BeRaCl<sub>4</sub> in I4<sub>1</sub>/a, No. 88 | time-dependent LDA | main peak position of the TDDFT energy-loss function: 22.7 eV
Li4BrCl3 in Pm-3m | time-dependent LDA | main peak position of the TDDFT energy-loss function: 21.6 eV
MoTc3Al2B4 in Cmcm | time-dependent LDA | main peak position of the TDDFT energy-loss function: 24.6 eV
Be<sub>14</sub>C<sub>8</sub>U in #164 | time-dependent r2SCAN | main peak position of the TDDFT energy-loss function: 22.7 eV
KSCl5 in C2 | time-dependent LDA | main peak position of the TDDFT energy-loss function: 23.1 eV
Ir<sub>2</sub>HfB<sub>2</sub>C in I4/mmm, No. 139 | time-dependent LDA | main peak position of the TDDFT energy-loss function: 25.0 eV
BiKS<sub>2</sub> in R-3m, No. 166 | time-dependent LDA | main peak position of the TDDFT energy-loss function: 16.1 eV
Zr<sub>2</sub>LiS<sub>4</sub> in P2/m, No. 10 | time-dependent LDA | main peak position of the TDDFT energy-loss function: 20.0 eV
PtIr<sub>8</sub>Rh in P4/m, No. 83 | time-dependent r2SCAN | main peak position of the TDDFT energy-loss function: 34.0 eV
LaKS<sub>4</sub> in P4/nbm, No. 125 | time-dependent LDA | main peak position of the TDDFT energy-loss function: 21.4 eV
Li<sub>5</sub>S<sub>2</sub>Cl in R3m, No. 160 | time-dependent LDA | main peak position of the TDDFT energy-loss function: 17.2 eV
EuCl2 in Fm-3m | time-dependent LDA | main peak position of the TDDFT energy-loss function: 27.4 eV
AlB<sub>2</sub> in P6/mmm, No. 191 | time-dependent LDA | main peak position of the TDDFT energy-loss function: 22.5 eV
W3Pt in P63/mmc | time-dependent r2SCAN | main peak position of the TDDFT energy-loss function: 26.6 eV
ThNa<sub>2</sub>Cl<sub>6</sub> in P-31m, No. 162 | time-dependent LDA | main peak position of the TDDFT energy-loss function: 21.8 eV
Li2CrCl6 in P312 | time-dependent LDA | main peak position of the TDDFT energy-loss function: 23.1 eV